DFT results

Calculations on CdInSbTe (space group Pmm2) with r2SCAN+rVV10 yield an E_f of -0.30 eV/atom.

With optB86b-vdW, we obtain for Ba2HgO2Cl2 (space group C2/m) an average volume per atom of 24.4 Å3/atom.

With r2SCAN, we obtain for K2SnO3 (space group Pnma) a hole polaron level above the VBM of 1.88 eV and a STH binding energy of 0.82 eV.

With HSE06, we obtain for Nb8Mo7SbO32 (space group Fmm2) a net magnetic moment μ of 0.06 μ_B/atom.

Calculations on N_i in Cu2ZrSn (space group P63/mmc) with r2SCAN yield a binding energy of a single interstitial N atom of 0.55 eV, a volume change on inserting one N atom of 13.7 Å^3 and a difference in total cell magnetic moment (with minus without one interstitial N atom) of 0.00 μB.

Calculations on CoB12S11O54 (space group P1) with r2SCAN+rVV10 yield a D_calc of 2.85 g cm⁻³, a decomposition energy ΔEd (compound minus competing phases) of 44 meV atom⁻¹ and a cohesive energy Ec of 5.16 eV/atom.

With r2SCAN, we obtain for Zr6AlTe2 (space group P-62m) a D_calc of 6.92 g cm⁻³, a decomposition energy ΔEd (compound minus competing phases) of 5 meV atom⁻¹, a cohesive energy Ec of 5.33 eV/atom and a DOS at EF of 0.76 per eV per atom.

With r2SCAN, we obtain for Sr4Al6MoO16 (space group I-4m2) an E_f of -3.19 eV/atom.

With r2SCAN, we obtain for Sr24Hf5MoO36 (1-20) (space group P-3) a surface energy σ of 0.86 J/m².

With r2SCAN, we obtain for Ti2Ta3Mo4 (space group I4/mmm) a ⟨γ⟩_Wulff of 2.25 J/m², a fractional area of the dominant set of symmetry-equivalent faces on the Wulff polyhedron of 38.2 %, a flatness of the minimum-surface-energy crystal shape of 1.64, an elongation of the equilibrium morphology of 1, a sphericity Ψ of the equilibrium particle shape of 0.88 and a formation energy ΔEf for a 5 nm crystallite of 0.183 eV/atom.

With r2SCAN, we obtain for the (001) surface of Bi2CuO4 (space group P4/ncc) an ionization energy of 4.91 eV.

With r2SCAN+rVV10, we obtain for AlTi2O5 (011) (space group Cmcm) a surface energy σ of 1.23 J/m².

Calculations on GdSeI (space group Pmmn) with r2SCAN+rVV10 yield a shear modulus of 14 GPa and a Young's modulus of 34 GPa.

Calculations on Sc15In16ZrS48 (space group P1) with r2SCAN+rVV10 yield a D_calc of 3.69 g cm⁻³, a decomposition energy ΔEd (compound minus competing phases) of 62 meV atom⁻¹ and a cohesive energy Ec of 4.66 eV/atom.

With r2SCAN, we obtain for PbGe2O6 (space group P-31m) a net magnetic moment μ of 0.00 μ_B/atom.

Calculations on delafossite KCeS2 with r2SCAN yield an average volume per atom of 28.5 Å3/atom.